First-principles data

TiRhCoAl (P4mm, no. 99)
functional: RPBE
density of states N(E) averaged over approximately EF ± 0.2 eV: 0.635 states/eV per atom
mean carrier speed at the Fermi energy: 2.650 10⁵ m/s

Zr2NC (R-3m, no. 166), (11-20) facet, 6.5 Å film
functional: PW91
density of states N(E) averaged over approximately EF ± 0.2 eV: 0.520 states/eV per atom

NiTe, (10-10) film, about 10 Å thick, with S for the outermost Te
functional: DFT (LDA)
density of states N(E) averaged over approximately EF ± 0.2 eV: 0.653 states/eV per atom

SbTiO3 (R3m, no. 160), (11-20) facet, 8.5 Å film
functional: DFT-PBEsol
density of states N(E) averaged over approximately EF ± 0.2 eV: 0.502 states/eV per atom
spin polarization near the Fermi level: 13.65 %
largest on-site spin moment: 0.368 μ_B

LiAg3 (I4/mmm, no. 139), (100) facet, 8.0 Å film
functional: WC
remark: doubtful: the k-mesh, or the interpolation on it, may be too coarse
density of states N(E) averaged over approximately EF ± 0.2 eV: 0.442 states/eV per atom

TiSnSe4 (P2/m, no. 10)
functional: DFT (LDA)
density of states N(E) averaged over approximately EF ± 0.2 eV: 0.312 states/eV per atom

NdY (R-3m, no. 166)
functional: DFT-PBE
remark: not the ground state
density of states N(E) averaged over approximately EF ± 0.2 eV: 3.602 states/eV per atom
spin polarization near the Fermi level: 60.47 %
largest on-site spin moment: 3.282 μ_B

ordered Hf0.5Ti0.5Si (Pmn2_1, no. 31), (100) facet, 7.4 Å film
functional: DFT-PBEsol
density of states N(E) averaged over approximately EF ± 0.2 eV: 0.594 states/eV per atom

MnSn2 (I4/mcm, no. 140), (101) facet, 6.2 Å film
functional: DFT (LDA)
density of states N(E) averaged over approximately EF ± 0.2 eV: 0.834 states/eV per atom
spin polarization near the Fermi level: -28.91 %
largest on-site spin moment: 2.512 μ_B

Hf4CN2 (I4/mmm, no. 139)
functional: DFT (LDA)
density of states N(E) averaged over approximately EF ± 0.2 eV: 0.462 states/eV per atom
Voigt–Reuss–Hill shear modulus: 129.6 GPa
Young's modulus (Voigt–Reuss–Hill average): 329.6 GPa
C11: 457.8 GPa
C12: 164.7 GPa
C13: 127.0 GPa

Ta2C (Fd-3m, no. 227), (001) facet, 4.4 Å film
functional: optB88-vdW
density of states N(E) averaged over approximately EF ± 0.2 eV: 0.654 states/eV per atom

Ru3Co (Imm2, no. 44), (100) facet, 4.0 Å film
functional: DFT-PBEsol
density of states N(E) averaged over approximately EF ± 0.2 eV: 1.374 states/eV per atom
spin polarization near the Fermi level: 4.11 %
largest on-site spin moment: 1.668 μ_B

MoReSe4 (Cm)
functional: DFT (LDA)
density of states N(E) averaged over approximately EF ± 0.2 eV: 0.410 states/eV per atom

CrO2, thin (001)-oriented layer, about 7 Å thick, with S for the outermost O
functional: r2SCAN+rVV10
density of states N(E) averaged over approximately EF ± 0.2 eV: 0.285 states/eV per atom
spin polarization near the Fermi level: 99.80 %
largest on-site spin moment: 2.778 μ_B

CoAl, thin (100)-oriented layer, about 8 Å thick (on the ordered crystal's own axes), with Ge for the outermost Al
functional: DFT-r2SCAN
density of states N(E) averaged over approximately EF ± 0.2 eV: 0.570 states/eV per atom
spin polarization near the Fermi level: -50.67 %
largest on-site spin moment: 1.768 μ_B

corundum-type V2O3 (R-3c), (0001) surface, 4.8 Å film
functional: WC
density of states N(E) averaged over approximately EF ± 0.2 eV: 0.645 states/eV per atom
spin polarization near the Fermi level: 98.94 %
largest on-site spin moment: 2.176 μ_B

VNiSi (F-43m), (110) surface, 7.8 Å film
functional: DFT-PBE
remark: doubtful
density of states N(E) averaged over approximately EF ± 0.2 eV: 0.614 states/eV per atom
spin polarization near the Fermi level: -12.60 %

YCl (R-3m), sheet, 3 layers
functional: DFT-PBE
density of states N(E) averaged over approximately EF ± 0.2 eV: 1.595 states/eV per atom

VSn2 (Fddd, no. 70), (010) facet, 4.7 Å film
functional: DFT-PBEsol
density of states N(E) averaged over approximately EF ± 0.2 eV: 0.953 states/eV per atom

ScRu, thin (110)-oriented layer, about 9 Å thick, with Ti for the outermost Sc
functional: DFT (LDA)
density of states N(E) averaged over approximately EF ± 0.2 eV: 0.879 states/eV per atom

Al, (111) facet, 20.9 Å film
functional: MS2
density of states N(E) averaged over approximately EF ± 0.2 eV: 0.362 states/eV per atom

NaTl (Fd-3m, no. 227), (001) facet, 11.2 Å film
functional: DFT-PBEsol
remark: doubtful
density of states N(E) averaged over approximately EF ± 0.2 eV: 0.432 states/eV per atom

δ-WN (P-6m2), (11-20) surface, 4.3 Å film
functional: DFT-PBEsol
density of states N(E) averaged over approximately EF ± 0.2 eV: 0.652 states/eV per atom

TaNbCN (Cm, no. 8), (010) facet, 4.5 Å film
functional: DFT-PBE
density of states N(E) averaged over approximately EF ± 0.2 eV: 0.684 states/eV per atom

BN, thin (110)-oriented layer, about 8 Å thick, with Ga for the outermost B
functional: DFT-PBEsol
density of states N(E) averaged over approximately EF ± 0.2 eV: 0.213 states/eV per atom

HfSeTe (P3m1), sheet, 1 layer
functional: optB88-vdW
density of states N(E) averaged over approximately EF ± 0.2 eV: 0.190 states/eV per atom

TiVSi2 (Cmmm), (010) surface, 8.4 Å film
functional: DFT-PBE
density of states N(E) averaged over approximately EF ± 0.2 eV: 0.778 states/eV per atom

FeCoPtNi (P4mm), (110) surface, 3.7 Å film
functional: DFT-PBE
density of states N(E) averaged over approximately EF ± 0.2 eV: 0.980 states/eV per atom
spin polarization near the Fermi level: -60.34 %
largest on-site spin moment: 3.074 μ_B

Nb2CoCuSn2 (P3m1, no. 156), (11-20) facet, 8.7 Å film
functional: DFT-PBE
density of states N(E) averaged over approximately EF ± 0.2 eV: 0.788 states/eV per atom

TiTaRe2 (Fm-3m), (110) surface, 4.5 Å film
functional: DFT-PBE
density of states N(E) averaged over approximately EF ± 0.2 eV: 1.195 states/eV per atom

InP, thin (110)-oriented layer, about 8 Å thick, with Al for the outermost In
functional: DFT-PBEsol
density of states N(E) averaged over approximately EF ± 0.2 eV: 0.295 states/eV per atom

alpha-Bi2Pd (C2/m), (001) surface, 16.8 Å film
functional: DFT-PBE
density of states N(E) averaged over approximately EF ± 0.2 eV: 0.507 states/eV per atom